Computed values

ZrNiAs (zirconium nickel arsenide) (P-6m2) / OFR2 / magnetic moment 0.00 μB per atom
HfZr2Ga intermetallic (P4/mmm) / DFT-r2SCAN / magnetic moment 0.00 μB per atom
SiC (Pnnm) / HSEsol / magnetic moment 0.00 μB per atom
LaUSe2 (R-3m) / DFT-r2SCAN (remark: the magnetic order is undecided) / magnetic moment 0.80 μB per atom
ThO4C (P-62c) / r2SCAN+rVV10 / magnetic moment 0.00 μB per atom
Co2Pt9 (I4/mmm) / DFT-r2SCAN / magnetic moment 0.65 μB per atom
YHF2 (P2_1/m) / DFT-HSE06 / magnetic moment 0.00 μB per atom
GeTe3 (P-3m1) / r2SCAN+rVV10 / magnetic moment 0.00 μB per atom
SnAlLa5BaO2 (P4/mmm) / r2SCAN+rVV10 / magnetic moment 0.00 μB per atom
ZnMoO4 (zinc molybdenum oxide) (P-1) / DFT-r2SCAN / magnetic moment 0.00 μB per atom
Mo2Be2Mg2CaN6 (P-3m1) / DFT-r2SCAN / magnetic moment 0.00 μB per atom
Sn5Cu3Ir2Zr4Sc (C2) / DFT-r2SCAN / magnetic moment 0.00 μB per atom
UNTe (P4/nmm) / DFT-r2SCAN (remark: the magnetic order is undecided) / magnetic moment 0.33 μB per atom
BiAl8Zn8As7S8 (R3m) / r2SCANh / magnetic moment 0.00 μB per atom
Hf3Si3As2Te (Pnma) / DFT-r2SCAN / magnetic moment 0.00 μB per atom
Pt3Al7 intermetallic (Im-3m) / DFT-r2SCAN / magnetic moment 0.00 μB per atom